Ti4N5 (I4/m), (001) surface by r2SCAN => workfunction 3.85 eV
TiFeOs2 (Fm-3m) by r2SCAN => magnetic moment 1.01 μB per atom